formula & space group & case & theory & remark & result \\
\hline
α-cristobalite SiO2(101) with 4.9 single silanols per nm² & - & band of the skeletal bend at Si bonded to C and three O (mixed with the skeletal bend at C bonded to two C and Si; skeletal bend at CH bonded to two C; one mode per cell) at the reacting site after the step O-H* + SiPh(OMe)3 → O-SiPh(OMe)2* + MeOH, 1.6 nm² cell & r²SCAN+rVV10 & such values missed their lab check in r2SCAN+rVV10; the product may have lower forms & harmonic wavenumber 493 cm-1; harmonic wavenumber with D in place of H 449 cm-1 \\
H-passivated Si(100)-2×1 surface made up of H–Si–Si–H dimers & - & band of the antisymmetric deformation of CH3 bonded to C (2 modes per cell) at the reacting site after the step Si-H* + Si(nPr)Cl3 → Si-Si(nPr)Cl2* + HCl, in-plane cell area of 1.2 nm² & PBEsol & the product may have lower forms & harmonic wavenumber (intensity-weighted mean) 1419 cm-1 \\
HfO2 & Pca21 & Si on Hf's site next to Si on Hf's site, charge 0, C1 symmetry, local vibrational mode: the highest of 2 found about its light atoms, mostly of atoms other than the defect's Si and Si & RPBE at r²SCAN's lattice & its lab check passed, but had no case like this & harmonic wavenumber (96-site cell) 837 cm-1 \\